Formula, Symmetry, System, Theory, Remark, Result
damiaoite (PtIn2), -, -, PBEsol + Boltzmann transport with electron-phonon scattering, the same calculation in r2SCAN missed its lab check, "phonon-limited resistivity at 295 K 5.57 μΩ cm; electron mean free path at 295 K, as ρλ over the phonon-limited resistivity 16.9 nm"
tetragonal YCo2B2, I4/mmm, -, PBEsol + Boltzmann transport, the same calculation in r2SCAN missed its lab check, phonon-limited resistivity at 295 K (along a) 14.1 μΩ cm; phonon-limited resistivity at 295 K (along c) 7.95 μΩ cm; phonon-limited resistivity at 295 K (averaged over directions) 11.2 μΩ cm
WAlB MAB phase, -, -, r²SCAN+SOC + Boltzmann transport, the same calculation in r2SCAN missed its lab check, phonon-limited resistivity at 295 K (along a) 14.0 μΩ cm; phonon-limited resistivity at 295 K (along b) 67.7 μΩ cm; phonon-limited resistivity at 295 K (along c) 24.5 μΩ cm; phonon-limited resistivity at 295 K (averaged over directions) 23.6 μΩ cm
B2 OsSi, -, -, r²SCAN + Boltzmann transport with electron-phonon scattering, this method missed its lab check, "phonon-limited resistivity at 295 K 4.51 μΩ cm; electron mean free path at 295 K, as ρλ over the phonon-limited resistivity 35.7 nm"
B2 ScZn, -, -, PBEsol + Boltzmann transport with electron-phonon scattering, the same calculation in r2SCAN missed its lab check, "phonon-limited resistivity at 295 K 24.0 μΩ cm; electron mean free path at 295 K, as ρλ over the phonon-limited resistivity 4.22 nm"
L12 Al3Zr, Pm-3m, -, r²SCAN + Boltzmann transport with electron-phonon scattering, this method missed its lab check, "phonon-limited resistivity at 295 K 9.82 μΩ cm; electron mean free path at 295 K, as ρλ over the phonon-limited resistivity 9.90 nm"
cubic SrBi3, Pm-3m, -, PBEsol + Boltzmann transport with electron-phonon scattering, "the same calculation in r2SCAN missed its lab check; without dispersion, so weakly bound layers or chains may lie too far apart", "phonon-limited resistivity at 295 K 21.4 μΩ cm; electron mean free path at 295 K, as ρλ over the phonon-limited resistivity 5.92 nm"
cubic Li2AgSn, F-43m, -, r²SCAN + Boltzmann transport with electron-phonon scattering, this method missed its lab check, "phonon-limited resistivity at 295 K 8.99 μΩ cm; electron mean free path at 295 K, as ρλ over the phonon-limited resistivity 13.5 nm"
YCoC2, Amm2, axes a < b < c, RPBE + Boltzmann transport with electron-phonon scattering, the same calculation in r2SCAN missed its lab check, "phonon-limited resistivity at 295 K (along a) 43.5 μΩ cm; phonon-limited resistivity at 295 K (along b) 73.5 μΩ cm; phonon-limited resistivity at 295 K (along c) 54.6 μΩ cm; phonon-limited resistivity at 295 K (from the conductivity's mean over directions) 54.6 μΩ cm; electron mean free path at 295 K, as ρλ over the phonon-limited resistivity 4.69 nm"
AlB2-type TaB2, P6/mmm, -, r²SCAN + Boltzmann transport, this method missed its lab check, phonon-limited resistivity at 295 K (along a) 11.6 μΩ cm; phonon-limited resistivity at 295 K (along c) 11.3 μΩ cm; phonon-limited resistivity at 295 K (averaged over directions) 11.5 μΩ cm
L12 Al3Lu, Pm-3m, -, RPBE + Boltzmann transport, the same calculation in r2SCAN missed its lab check, phonon-limited resistivity at 295 K 9.11 μΩ cm; phonon-limited resistivity at 373 K 11.8 μΩ cm; phonon-limited resistivity at 673 K 21.5 μΩ cm
NaCl-type LaBi, -, -, r²SCAN + Boltzmann transport with electron-phonon scattering, "this method missed its lab check; without dispersion, so weakly bound layers or chains may lie too far apart; its Fermi surface is small, so slight doping could change this greatly; may not be converged", "phonon-limited resistivity at 295 K 114 μΩ cm; electron mean free path at 295 K, as ρλ over the phonon-limited resistivity 24.2 nm"
CrB-type ZrAl, Cmcm, -, r²SCAN + Boltzmann transport, this method missed its lab check, phonon-limited resistivity at 295 K (along a) 18.1 μΩ cm; phonon-limited resistivity at 295 K (along b) 46.3 μΩ cm; phonon-limited resistivity at 295 K (along c) 39.8 μΩ cm; phonon-limited resistivity at 295 K (averaged over directions) 29.4 μΩ cm
L12 ZrRh3, Pm-3m, -, r²SCAN+SOC + Boltzmann transport, the same calculation in r2SCAN missed its lab check, phonon-limited resistivity at 295 K 12.0 μΩ cm; phonon-limited resistivity at 373 K 15.3 μΩ cm; phonon-limited resistivity at 673 K 27.6 μΩ cm
hexagonal HfAuGa, P-6m2, -, r²SCAN + Boltzmann transport with electron-phonon scattering, this method missed its lab check, "phonon-limited resistivity at 295 K (along a) 44.5 μΩ cm; phonon-limited resistivity at 295 K (along c) 86.7 μΩ cm; phonon-limited resistivity at 295 K (from the conductivity's mean over directions) 53.1 μΩ cm; electron mean free path at 295 K, as ρλ over the phonon-limited resistivity 7.27 nm"
fluorite-type LuH2, -, -, r²SCAN + Boltzmann transport with electron-phonon scattering, this method missed its lab check, "phonon-limited resistivity at 295 K 13.6 μΩ cm; electron mean free path at 295 K, as ρλ over the phonon-limited resistivity 10.2 nm"